First-principles data

According to DD-PBE0 on HSE06 geometries, the H interstitial adjacent to the O interstitial in β-Si$_{3}$N$_{4}$ (P6$_{3}$/m, No. 176) (charge 0, spin 1/2, about C1 symmetry, nucleus: N with 3 Si at 1.75 to 1.77 Å, 2.16 Å from the atom with the most spin) (remark: this charge is never the stable one) has an a$_{iso}$(¹⁴N) of 19.7 MHz, a ¹⁴N anisotropic hyperfine constant b (A∥ = a + 2b) of 17.5 MHz, a C$_{Q}$(¹⁴N) of -0.60 MHz and a Voronoi spin population of the atom of 0.312 electrons.